Calculated properties

In$_2$PdSn (P3m1, no. 156) by SevenNet-l3i5 (machine-learned potential) (remark: without LO-TO splitting) → highest phonon wavenumber at q = 0 (without LO–TO splitting) 158 cm⁻¹
AuAgPd2In2 (P-6m2), on the lattice of AuAgCu2In2 by PBE → average nearest-neighbor distance ⟨d$_{NN}$⟩ 2.747 Å, mean distance d$_{avg}$ of the 14 nearest atoms from the Pd site 3.029 Å
Al$_2$SnO$_5$ (Cmcm, no. 63), (001) plane strained biaxially by +1.6% by PBEsol → V/N 11 Å³ per atom
bridgmanite (magnesium metasilicate) (Pnma, no. 62) by LDA → orientationally averaged effective hole mass (harmonic average) 1.413 m0
Zr$_6$AlSb (P$\bar{6}$m2, no. 187), P = 7.5 GPa by PBEsol → N(E) within ~0.2 eV of E$_F$ 0.776 states/eV per atom
Cu$_2$GaAlO$_4$ (P$\bar{3}$m1, no. 164) by PBEsol (remark: without LO-TO splitting) → highest phonon wavenumber at q = 0 (without LO–TO splitting) 775 cm⁻¹
La5Ge3 (P63/mcm) by r²SCAN+D3(BJ) → N(E) within ~0.4 eV of E$_F$ 0.873 states/eV per atom
MoWRh$_3$Co$_3$ (P$\bar{4}$m2, no. 115) by SevenNet-0 (machine-learned potential) → V/N 13 Å³ per atom
HfTiSiGe (Pm) by MACE-MPA-0 (machine-learned potential) (remark: without LO-TO splitting) → highest phonon wavenumber at q = 0 (without LO–TO splitting) 363 cm⁻¹
In$_3$P$_2$As (P3m1, no. 156) by LDA → minimum optical phonon frequency ω$_{min}$ at the Γ point (imaginary modes negative) 42.36 cm⁻¹
LaScBiAlO$_6$ (R3, no. 146) by GW (G0W0@PBE) → calculated E$_g$^dir 3.761 eV
BaSrGe$_2$O$_6$ (P4/mmm, no. 123) by LDA (remark: doubtful: it includes the strain energy of another functional's geometry) → E$_f$ -2.5 eV/atom